{"formula": "a Ga dangling bond (backed by two As and one O) with Si in place of the Ga near the interface of Al2O3 on cation-terminated In0.5Ga0.5As(001)", "case": "0.3 Å into the In0.5Ga0.5As from interface 2, the lower cation-terminated (001) face of In0.5Ga0.5As against Al2O3", "xc": "HSE", "remark": "one site in one model; a hybrid's energy for a metal is a doubtful reference; not checked against measurements", "passivation reaction energy (negative if exothermic) exchanging atoms with Si and α-Ga (Fermi level at mid-gap of In0.5Ga0.5As) [eV]": 0.14}